According to r2SCAN+rVV10, MgIn2SnAs4 [I-42m] has a lattice thermal conductivity κa at room temperature from r2SCAN BTE calculations of 12.61 W m⁻¹ K⁻¹, a lattice thermal conductivity along the b axis at room temperature (BTE, r2SCAN) of 12.61 W m⁻¹ K⁻¹, a c-axis lattice thermal conductivity at room temperature from the Boltzmann transport equation with r2SCAN of 12.49 W m⁻¹ K⁻¹, a Λ at κ_cum/κL = 0.5 (r2SCAN phonon BTE, 300 K) of 269.9 nm, a r2SCAN-BTE orientationally averaged lattice thermal conductivity at room temperature in the isotopically pure limit of 12.67 W m⁻¹ K⁻¹ and a relative weight of four-phonon processes in the scattering of heat-conducting phonons at room temperature (r2SCAN Boltzmann transport) of 13.8 %.
According to r2SCAN+rVV10, BaBi2O4 [C2/m] has a lattice thermal conductivity κa at room temperature from r2SCAN BTE calculations of 0.93 W m⁻¹ K⁻¹, a lattice thermal conductivity along the b axis at room temperature (BTE, r2SCAN) of 5.04 W m⁻¹ K⁻¹, a c-axis lattice thermal conductivity at room temperature from the Boltzmann transport equation with r2SCAN of 1.31 W m⁻¹ K⁻¹, a Λ at κ_cum/κL = 0.5 (r2SCAN phonon BTE, 300 K) of 10.1 nm, a r2SCAN-BTE orientationally averaged lattice thermal conductivity at room temperature in the isotopically pure limit of 2.43 W m⁻¹ K⁻¹ and a relative weight of four-phonon processes in the scattering of heat-conducting phonons at room temperature (r2SCAN Boltzmann transport) of 9.0 %.
According to r2SCAN+rVV10, orthorhombic CsLuZnTe3 [Cmcm] has a lattice thermal conductivity κa at room temperature from r2SCAN BTE calculations of 2.01 W m⁻¹ K⁻¹, a lattice thermal conductivity along the b axis at room temperature (BTE, r2SCAN) of 0.50 W m⁻¹ K⁻¹, a c-axis lattice thermal conductivity at room temperature from the Boltzmann transport equation with r2SCAN of 1.25 W m⁻¹ K⁻¹, a Λ at κ_cum/κL = 0.5 (r2SCAN phonon BTE, 300 K) of 17.5 nm, a r2SCAN-BTE orientationally averaged lattice thermal conductivity at room temperature in the isotopically pure limit of 1.26 W m⁻¹ K⁻¹ and a relative weight of four-phonon processes in the scattering of heat-conducting phonons at room temperature (r2SCAN Boltzmann transport) of 11.0 %.
According to r2SCAN, monoclinic Cu2ZnSiTeS3 [Cm] has a lattice thermal conductivity κa at room temperature from r2SCAN BTE calculations of 6.49 W m⁻¹ K⁻¹, a lattice thermal conductivity along the b axis at room temperature (BTE, r2SCAN) of 5.12 W m⁻¹ K⁻¹, a c-axis lattice thermal conductivity at room temperature from the Boltzmann transport equation with r2SCAN of 5.86 W m⁻¹ K⁻¹, a Λ at κ_cum/κL = 0.5 (r2SCAN phonon BTE, 300 K) of 136.8 nm, a r2SCAN-BTE orientationally averaged lattice thermal conductivity at room temperature in the isotopically pure limit of 5.74 W m⁻¹ K⁻¹ and a relative weight of four-phonon processes in the scattering of heat-conducting phonons at room temperature (r2SCAN Boltzmann transport) of 12.2 %.
At the r2SCAN+rVV10 level, tetragonal Tl2Hg5Te8 [I-4m2] (remark: without scattering by electrons) shows a lattice thermal conductivity κa at room temperature from r2SCAN BTE calculations of 0.46 W m⁻¹ K⁻¹, a lattice thermal conductivity along the b axis at room temperature (BTE, r2SCAN) of 0.46 W m⁻¹ K⁻¹, a c-axis lattice thermal conductivity at room temperature from the Boltzmann transport equation with r2SCAN of 0.49 W m⁻¹ K⁻¹, a r2SCAN-BTE orientationally averaged lattice thermal conductivity at room temperature in the isotopically pure limit of 0.47 W m⁻¹ K⁻¹ and a highest principal lattice thermal conductivity (LTC) at room temperature from an r2SCAN phonon BTE calculation of 0.49 W m⁻¹ K⁻¹.
According to r2SCAN, rhombohedral Zn3Al2Se6 [R3] has a lattice thermal conductivity κa at room temperature from r2SCAN BTE calculations of 6.43 W m⁻¹ K⁻¹, a lattice thermal conductivity along the b axis at room temperature (BTE, r2SCAN) of 6.43 W m⁻¹ K⁻¹, a c-axis lattice thermal conductivity at room temperature from the Boltzmann transport equation with r2SCAN of 7.04 W m⁻¹ K⁻¹, a Λ at κ_cum/κL = 0.5 (r2SCAN phonon BTE, 300 K) of 140.8 nm, a r2SCAN-BTE orientationally averaged lattice thermal conductivity at room temperature in the isotopically pure limit of 6.76 W m⁻¹ K⁻¹ and a relative weight of four-phonon processes in the scattering of heat-conducting phonons at room temperature (r2SCAN Boltzmann transport) of 8.3 %.
According to r2SCAN, orthorhombic ErYAl2O6 [Pmc21] has a lattice thermal conductivity κa at room temperature from r2SCAN BTE calculations of 9.41 W m⁻¹ K⁻¹, a lattice thermal conductivity along the b axis at room temperature (BTE, r2SCAN) of 9.92 W m⁻¹ K⁻¹, a c-axis lattice thermal conductivity at room temperature from the Boltzmann transport equation with r2SCAN of 8.46 W m⁻¹ K⁻¹, a Λ at κ_cum/κL = 0.5 (r2SCAN phonon BTE, 300 K) of 94.3 nm, a r2SCAN-BTE orientationally averaged lattice thermal conductivity at room temperature in the isotopically pure limit of 9.32 W m⁻¹ K⁻¹ and a relative weight of four-phonon processes in the scattering of heat-conducting phonons at room temperature (r2SCAN Boltzmann transport) of 3.0 %.
According to r2SCAN, orthorhombic ordered Cd0.75Zn0.25O [Pmn21] has a lattice thermal conductivity κa at room temperature from r2SCAN BTE calculations of 6.45 W m⁻¹ K⁻¹, a lattice thermal conductivity along the b axis at room temperature (BTE, r2SCAN) of 5.62 W m⁻¹ K⁻¹, a c-axis lattice thermal conductivity at room temperature from the Boltzmann transport equation with r2SCAN of 8.08 W m⁻¹ K⁻¹, a Λ at κ_cum/κL = 0.5 (r2SCAN phonon BTE, 300 K) of 26.6 nm, a r2SCAN-BTE orientationally averaged lattice thermal conductivity at room temperature in the isotopically pure limit of 6.90 W m⁻¹ K⁻¹ and a relative weight of four-phonon processes in the scattering of heat-conducting phonons at room temperature (r2SCAN Boltzmann transport) of 16.1 %.
According to r2SCAN, monoclinic Ba3P14 [P21/c] has a lattice thermal conductivity κa at room temperature from r2SCAN BTE calculations of 0.84 W m⁻¹ K⁻¹, a lattice thermal conductivity along the b axis at room temperature (BTE, r2SCAN) of 0.60 W m⁻¹ K⁻¹, a c-axis lattice thermal conductivity at room temperature from the Boltzmann transport equation with r2SCAN of 0.70 W m⁻¹ K⁻¹, a Λ at κ_cum/κL = 0.5 (r2SCAN phonon BTE, 300 K) of 14.6 nm, a r2SCAN-BTE orientationally averaged lattice thermal conductivity at room temperature in the isotopically pure limit of 0.71 W m⁻¹ K⁻¹ and a relative weight of four-phonon processes in the scattering of heat-conducting phonons at room temperature (r2SCAN Boltzmann transport) of 10.1 %.
At the r2SCAN level, tetragonal ordered Mg0.25Zn0.75Te [I-42m] shows a lattice thermal conductivity κa at room temperature from r2SCAN BTE calculations of 12.77 W m⁻¹ K⁻¹, a lattice thermal conductivity along the b axis at room temperature (BTE, r2SCAN) of 12.77 W m⁻¹ K⁻¹, a c-axis lattice thermal conductivity at room temperature from the Boltzmann transport equation with r2SCAN of 12.04 W m⁻¹ K⁻¹, a Λ at κ_cum/κL = 0.5 (r2SCAN phonon BTE, 300 K) of 400.6 nm, a r2SCAN-BTE orientationally averaged lattice thermal conductivity at room temperature in the isotopically pure limit of 12.88 W m⁻¹ K⁻¹ and a relative weight of four-phonon processes in the scattering of heat-conducting phonons at room temperature (r2SCAN Boltzmann transport) of 18.7 %.
When LiNbO3 (R3c) is measured, the thermal conductivity is 4.5 W/(m K) (single crystal, in the basal plane, 300 K) and the thermal conductivity is 4.4 W/(m K) (single crystal, along c, 300 K). At the r2SCAN level, ferroelectric LiNbO3 [R3c] shows a lattice thermal conductivity κa at room temperature from r2SCAN BTE calculations of 4.08 W m⁻¹ K⁻¹, a lattice thermal conductivity along the b axis at room temperature (BTE, r2SCAN) of 4.08 W m⁻¹ K⁻¹, a c-axis lattice thermal conductivity at room temperature from the Boltzmann transport equation with r2SCAN of 5.53 W m⁻¹ K⁻¹, a Λ at κ_cum/κL = 0.5 (r2SCAN phonon BTE, 300 K) of 13.9 nm, a r2SCAN-BTE orientationally averaged lattice thermal conductivity at room temperature in the isotopically pure limit of 4.57 W m⁻¹ K⁻¹ and a relative weight of four-phonon processes in the scattering of heat-conducting phonons at room temperature (r2SCAN Boltzmann transport) of 7.5 %.
According to r2SCAN, tetragonal ordered Mg0.5Cd0.5Te [P-4m2] has a lattice thermal conductivity κa at room temperature from r2SCAN BTE calculations of 6.21 W m⁻¹ K⁻¹, a lattice thermal conductivity along the b axis at room temperature (BTE, r2SCAN) of 6.21 W m⁻¹ K⁻¹, a c-axis lattice thermal conductivity at room temperature from the Boltzmann transport equation with r2SCAN of 5.35 W m⁻¹ K⁻¹, a Λ at κ_cum/κL = 0.5 (r2SCAN phonon BTE, 300 K) of 108.5 nm, a r2SCAN-BTE orientationally averaged lattice thermal conductivity at room temperature in the isotopically pure limit of 6.07 W m⁻¹ K⁻¹ and a relative weight of four-phonon processes in the scattering of heat-conducting phonons at room temperature (r2SCAN Boltzmann transport) of 21.9 %.